{"compound": "β-Si3N4", "space_group": "P63/m", "system": "vacancy on N's site, 6h N site, charge +1, no free-carrier scattering, 1e20 defects/cm³", "method": "r²SCAN + T-matrix and Boltzmann transport", "remark": "this method missed its lab check on dopants that give free carriers; the defect's scattering is probably a little low; this method makes the pure crystal's conductivity far too high; a lower structure may have been missed; this charge state may not be the stable one", "defect contribution to the mean phonon scattering rate at 2 THz [ns⁻¹]": 0.96, "defect contribution to the mean phonon scattering rate at 3 THz [ns⁻¹]": 9.1, "defect contribution to the mean phonon scattering rate at 4 THz [ns⁻¹]": 110, "defect contribution to the mean phonon scattering rate at 6 THz [ns⁻¹]": 110, "defect contribution to the mean phonon scattering rate at 8 THz [ns⁻¹]": 97, "defect contribution to the mean phonon scattering rate at 12 THz [ns⁻¹]": 110}
{"compound": "boron nitride", "space_group": "F-43m, No. 216", "system": "Zr_B, charge +1, no free-carrier scattering, 1e20 defects/cm³", "method": "PBEsol (partly with r²SCAN force constants) + T-matrix and Boltzmann transport", "remark": "the same calculation in r2SCAN missed its lab check on dopants that give free carriers; the defect's scattering is probably a little low; from a small supercell, whose images affect the defect strongly", "defect contribution to the mean phonon scattering rate at 3 THz [ns⁻¹]": 9.6, "defect contribution to the mean phonon scattering rate at 4 THz [ns⁻¹]": 410, "defect contribution to the mean phonon scattering rate at 6 THz [ns⁻¹]": 100, "defect contribution to the mean phonon scattering rate at 8 THz [ns⁻¹]": 68, "defect contribution to the mean phonon scattering rate at 12 THz [ns⁻¹]": 120, "defect contribution to the mean phonon scattering rate at 16 THz [ns⁻¹]": 130}
{"compound": "carbon", "space_group": "Fd-3m, No. 227", "system": "In_C, charge -1, no free-carrier scattering, 1e20 defects/cm³", "method": "r²SCAN + T-matrix and Boltzmann transport", "remark": "this method missed its lab check on dopants that give free carriers", "defect contribution to the mean phonon scattering rate at 4 THz [ns⁻¹]": 9.7, "defect contribution to the mean phonon scattering rate at 6 THz [ns⁻¹]": 1100, "defect contribution to the mean phonon scattering rate at 8 THz [ns⁻¹]": 130, "defect contribution to the mean phonon scattering rate at 12 THz [ns⁻¹]": 64, "defect contribution to the mean phonon scattering rate at 16 THz [ns⁻¹]": 110, "defect contribution to the mean phonon scattering rate at 24 THz [ns⁻¹]": 120}
{"compound": "rutile germanium dioxide", "system": "Sb_Ge, charge +1, no free-carrier scattering, 1e20 defects/cm³", "method": "r²SCAN + T-matrix and Boltzmann transport", "remark": "this method missed its lab check on dopants that give free carriers; the defect's scattering is probably a little low", "defect contribution to the mean phonon scattering rate at 1.5 THz [ns⁻¹]": 0.14, "defect contribution to the mean phonon scattering rate at 2 THz [ns⁻¹]": 0.44, "defect contribution to the mean phonon scattering rate at 3 THz [ns⁻¹]": 2.7, "defect contribution to the mean phonon scattering rate at 4 THz [ns⁻¹]": 27, "defect contribution to the mean phonon scattering rate at 6 THz [ns⁻¹]": 29, "defect contribution to the mean phonon scattering rate at 8 THz [ns⁻¹]": 24}